InAlSb2 (space group P-4m2, no. 115), v_In^{×} center, 32-atom cell by DFT (LDA) (remark: doubtful) → net spin moment of the cell 0.003 μB, largest spin moment on one atom 0.000 μB
SrLa2HfO6 (space group R3, no. 146), v_La^{×} center (site 1 of 2), 40-atom cell by r2SCAN+rVV10 → net spin moment of the cell 3 μB, largest spin moment on one atom 0.565 μB
CsF2 (space group I4/mmm), neutral F vacancy (5-fold site), 30-atom cell by EV93 → net spin moment of the cell 1.001 μB, largest spin moment on one atom 0.474 μB
zircon scandium orthovanadate, Se_V center, 1 in 6 by mBJ → net spin moment of the cell 1 μB, largest spin moment on one atom 0.173 μB